Computed values

* B19 TiAu in Pmma, +1% biaxial strain in the (001) plane: PET-OMat-S (machine-learned potential) lowest optical phonon at the zone centre (negative if imaginary) 67.25 cm⁻¹
* tetragonal CsCd4P2As in P4/mmm, #123: optB88-vdW lowest optical phonon at the zone centre (negative if imaginary) 37.51 cm⁻¹
* RbPbH2 in C2: HSE06 lowest optical phonon at the zone centre (negative if imaginary) 31.32 cm⁻¹
* high-pressure clinoenstatite (magnesium metasilicate), under 4 GPa pressure: r2SCAN lowest optical phonon at the zone centre (negative if imaginary) 172.2 cm⁻¹
* tetragonal SrTiPt2Ga in I-4m2, #119, (001) plane strained biaxially by -0.5%: HISS lowest optical phonon at the zone centre (negative if imaginary) 95.76 cm⁻¹
* Sr3CuAg2As3 in R32, at 4 GPa: PBEsol lowest optical phonon at the zone centre (negative if imaginary) 70.04 cm⁻¹
* rhombohedral Cd5SSe3Te in R3m, #160, under 4 GPa pressure: Stillinger-Weber (force field) lowest optical phonon at the zone centre (negative if imaginary) 38.91 cm⁻¹
* cubic Sr2AgGa in Fm-3m, #225: PBEsol lowest optical phonon at the zone centre (negative if imaginary) 59.56 cm⁻¹, electron-phonon coupling constant λ 0.444, electrons' mean free path at 300 K 4.764 nm
* tetragonal HfCuSi2 in P4/nmm, #129, +2.4% equibiaxial strain in (001), other strain components zero: HSE06 lowest optical phonon at the zone centre (negative if imaginary) 100.6 cm⁻¹
* triclinic PN2F5 in P1, #1: SevenNet-l3i5+D3(BJ) (machine-learned potential) (remark: doubtful: it relaxed to a cell whose proportions differ from the given one's by over 8%) lowest optical phonon at the zone centre (negative if imaginary) 28.66 cm⁻¹
* trigonal HfSn4Se10 in P-3m1, #164: rVV10 lowest optical phonon at the zone centre (negative if imaginary) 12.26 cm⁻¹
* orthorhombic In2GaP3 in Cmc2_1, #36: GFN1-xTB (tight binding) lowest optical phonon at the zone centre (negative if imaginary) 43.90 cm⁻¹
* cubic Sc3InO in Pm-3m, #221: MACE-MPA-0 (machine-learned potential) lowest optical phonon at the zone centre (negative if imaginary) 126.0 cm⁻¹
* tetragonal Ti2Rh2AsP in P-4m2, #115: HSE06 lowest optical phonon at the zone centre (negative if imaginary) 150.4 cm⁻¹
* In6PAs3Sb2 in P-4m2: PET-OMat-S (machine-learned potential) lowest optical phonon at the zone centre (negative if imaginary) 31.81 cm⁻¹, mean lattice thermal conductivity at 300 K 8.843 W/(m K), lattice thermal conductivity across the c axis at 300 K 9.645 W/(m K), lattice thermal conductivity along the c axis at 300 K 7.238 W/(m K), mean lattice thermal conductivity at 300 K with a single isotope of each element 8.864 W/(m K)
* monoclinic Ag2ScGaSe2Te2 in C2, #5: PET-MAD-S 1.6 (machine-learned potential) lowest optical phonon at the zone centre (negative if imaginary) 26.47 cm⁻¹